compound; symmetry; method; result
monoclinic VAg2Br6; C2/c; r²SCAN+U+rVV10; calculated smallest direct gap 0.56 eV
Li4InTaO6; C2; HSE06; "calculated smallest direct gap 5.76 eV; calculated SOC-corrected band gap 5.54 eV; calculated smallest same-k valence-to-conduction gap with SOC 5.75 eV"